First-principles data

Task: estimate the vdW-DF-cx result for Sr$_2$OTe(110) surface (Cmcm) (16.2 Å film).
Answer: ionization potential (IP) 4.42 eV

Task: estimate the DFT-r2SCAN result for the (001) surface of Mn4GeS8 (F-43m) (13.9 Å film).
Answer: E$_{vac}$ − E$_F$ 5.16 eV

Task: estimate the DFT-PBEsol result for Ti incorporated on the Mo sublattice in D019 MoCo$_3$ (1 in 6) (remark: doubtful).
Answer: M$_{tot}$ per cell 0.972 μ_B

Task: estimate the DFT-r2SCAN result for a neutral Te vacancy (site 2 of 3) in In4GaTe3Se2 (Cm) (30-atom cell, from the pure elements) (remark: doubtful: it includes the strain energy of another functional's geometry).
Answer: defect formation enthalpy ΔH$_f$ 0.85 eV